- clean monoclinic HfO2(001) surface, surface Hf atom (bonded to 4 O, and to Cl of the adsorbate; 0.5 Å below the adsorbate-free surface's top heavy atom) beside reacted MoO2Cl2 (split into ClMoO2 (on Hf and O) and Cl (on Hf)), at a coverage of 0.95/nm²: r²SCAN on r²SCAN+rVV10 geometries (remark: the surface is metastable, as it has a lower form; other products may be lower) ground-state q_Bader(Hf) 2.56 e, final-state Bader charge of Hf, including the core-hole charge 2.67 e